Calculated properties

At the hybrid DFT (HSE06) level, double perovskite Ba2YSbO6 (+2.25% shear, axes [110] and [001]) shows an electron effective mass of 0.39 m_e.
According to rVV10, Xe (space group Fm-3m, No. 225) (under 4 GPa pressure) has an electron effective mass of 0.44 m_e.